Simulation summary

DFT-PBE gives Hf6CN5 [P-3m1, trigonal] a near-Fermi-level density of states (DOS, window half-width ≈ 0.4 eV) of 0.266 states/eV per atom.
DFT-PBEsol gives anti-CdI2-type tantalum hemicarbide a near-Fermi-level density of states (DOS, window half-width ≈ 0.4 eV) of 0.289 states/eV per atom.
RPBE gives substitutional Sb on the Sn site in ordered Sn0.25Ge0.75 [P3m1, trigonal] (25% Sb-doped) (remark: doubtful) a near-Fermi-level density of states (DOS, window half-width ≈ 0.4 eV) of 0.227 states/eV per atom.
DFT-PBE predicts that ScNi2 [Fd-3m, cubic] has a near-Fermi-level density of states (DOS, window half-width ≈ 0.4 eV) of 0.831 states/eV per atom.
DFT-r2SCAN gives a neutral Ge monovacancy (site 2 of 2) in Si4Ge3C [P-42m, tetragonal] ((001)-oriented, in-plane biaxial strain of -3%, supercell size 32 atoms) a near-Fermi-level density of states (DOS, window half-width ≈ 0.4 eV) of 0.202 states/eV per atom.
DFT-PBEsol predicts that Sr2HfRuO6 [I4/m, tetragonal] has a near-Fermi-level density of states (DOS, window half-width ≈ 0.4 eV) of 0.304 states/eV per atom, a near-E_F spin polarization of -63.16 % and a largest on-site spin moment of 1.332 μ_B.
DFT-PBEsol predicts that substitutional Li on the Cu site in CuS (copper monosulfide) [P4_2/mmc, tetragonal] (1-in-16 replacement) has a near-Fermi-level density of states (DOS, window half-width ≈ 0.4 eV) of 0.361 states/eV per atom.
DFT-PBEsol gives Sn3Si4 [R3m, rhombohedral] (remark: doubtful) a near-Fermi-level density of states (DOS, window half-width ≈ 0.4 eV) of 0.176 states/eV per atom.
DFT-PBEsol predicts that Ta2NbN3 [P-62c, hexagonal] has a near-Fermi-level density of states (DOS, window half-width ≈ 0.4 eV) of 0.122 states/eV per atom.
DFT-PBEsol predicts that Fe3Co3Pd2PtNi3 [Pm, monoclinic] has a near-Fermi-level density of states (DOS, window half-width ≈ 0.4 eV) of 1.073 states/eV per atom, a near-E_F spin polarization of -48.02 % and a largest on-site spin moment of 2.764 μ_B.
DFT-PBEsol predicts that a neutral Cu monovacancy in RuCuAl4 [P4/mmm, tetragonal] (24 atoms/cell) has a near-Fermi-level density of states (DOS, window half-width ≈ 0.4 eV) of 0.404 states/eV per atom.
WC predicts that Ba2ZrRuO6 [P4/mmm, tetragonal] has a near-Fermi-level density of states (DOS, window half-width ≈ 0.4 eV) of 0.328 states/eV per atom, a near-E_F spin polarization of -20.87 % and a largest on-site spin moment of 1.081 μ_B.
DFT (LDA) predicts that substitutional O on the N site in osbornite (titanium nitride) (1-in-16 replacement) has a near-Fermi-level density of states (DOS, window half-width ≈ 0.4 eV) of 0.410 states/eV per atom.
optB88-vdW gives a neutral S monovacancy (site 1 of 3) in ordered Hf0.5Zr0.5S1.5Te0.5 [P3m1, trigonal] (24 atoms/cell) a near-Fermi-level density of states (DOS, window half-width ≈ 0.4 eV) of 0.410 states/eV per atom.
DFT-PBEsol predicts that a neutral Nb monovacancy in Nb2SC MAX phase [P6_3/mmc, hexagonal] (32 atoms/cell) has a near-Fermi-level density of states (DOS, window half-width ≈ 0.4 eV) of 0.381 states/eV per atom.
DFT-PBE predicts that a neutral B monovacancy (site 1 of 5) in GaB5N5P [P3m1, trigonal] (48 atoms/cell) has a near-Fermi-level density of states (DOS, window half-width ≈ 0.4 eV) of 0.041 states/eV per atom.
r²SCAN+D3(BJ) predicts that Te substituting for Se (site 1 of 6) in NbW3S2Se6 [P3m1] (1 in 18) has a near-Fermi-level density of states (DOS, window half-width ≈ 0.4 eV) of 0.232 states/eV per atom.
DFT-r2SCAN predicts that substitutional In on the Ge site in GeSi3C3Sn [P3m1, trigonal] (1-in-4 replacement) has a near-Fermi-level density of states (DOS, window half-width ≈ 0.4 eV) of 0.191 states/eV per atom.
DFT (LDA) gives substitutional Sb on the Ge site (site 2 of 3) in ordered Si2.5Ge1.5C [Cm, monoclinic] (1-in-9 replacement) a near-Fermi-level density of states (DOS, window half-width ≈ 0.4 eV) of 0.123 states/eV per atom.
DFT (LDA) gives a neutral C monovacancy in Ta4GeC3 [P-43m, cubic] (64 atoms/cell) a near-Fermi-level density of states (DOS, window half-width ≈ 0.4 eV) of 0.453 states/eV per atom.
DFT-PBEsol gives substitutional Ta on the Lu site in AuCu3-type LuGa3 (25% Ta-doped) (remark: doubtful: the k-mesh, or the interpolation on it, may be too coarse) a near-Fermi-level density of states (DOS, window half-width ≈ 0.4 eV) of 0.332 states/eV per atom.
r²SCAN+D3(BJ)-ATM gives a neutral Ta-on-W antisite in W2Ta3 [Fmmm, orthorhombic] (35 atoms/cell) a near-Fermi-level density of states (DOS, window half-width ≈ 0.4 eV) of 0.869 states/eV per atom.
DFT-PBEsol gives ordered RuP0.5Sb0.5 [Pmn2_1, orthorhombic] a near-Fermi-level density of states (DOS, window half-width ≈ 0.4 eV) of 0.591 states/eV per atom.
AM05 gives a neutral La monovacancy in LTO lanthanum cuprate (28 atoms/cell) a near-Fermi-level density of states (DOS, window half-width ≈ 0.4 eV) of 0.334 states/eV per atom.